Calculated properties

compound, case, method, remark, result
(0001) face of beta-Si3N4 bearing 6.0 NH2 and 6.0 NH species per square nanometre, "C atom (bonded to 3 H and C; one of 2 alike) of intact adsorbed AlMe2(OiPr), areal coverage of 0.67 per square nanometer", PBEsol ΔSCF on r2SCAN+rVV10 geometries, "its lab check passed, but had no case like this", "C 1s BE (vs. E_vac of the adsorbate-free surface, one-point calibration to experiment) 288.47 eV"
α-cristobalite SiO2(101) with 4.9 single silanols per nm², "C atom (in C3H10NOSi; bonded to 3 H and Si) of the adsorbed product of the step O-SiMe2(NMe2)* + H2O → O-SiMe(NMe2)(OH)* + CH4 (earlier: SiMe2(NMe2)2 binds at O-H and loses NMe2 as HNMe2), coverage 0.61 per nm²", r2SCAN ΔSCF on r2SCAN+rVV10 geometries, "its lab check passed, but had no case like this; the product may have lower forms", "C 1s BE (vs. E_vac of the adsorbate-free surface, one-point calibration to experiment) 290.13 eV"
clean Mo(110), "C atom (bonded to H, N and C) of intact adsorbed pyridine, areal coverage of 0.89 per square nanometer", PBEsol ΔSCF on r2SCAN+rVV10 geometries, "its lab check passed, but had no case like this", C 1s core-level binding energy relative to E_F (calibrated against one experimental peak) 285.22 eV
bare W(110), "C atom (in C6H5S; bonded to H and 2 C, and to 2 W of the surface) of reacted PhSH (split into C6H5S (on W) and H (on W)), coverage 0.88 per nm²", PBEsol ΔSCF on r2SCAN+rVV10 geometries, "its lab check passed, but had no case like this; other products may be lower", C 1s core-level binding energy relative to E_F (calibrated against one experimental peak) 284.76 eV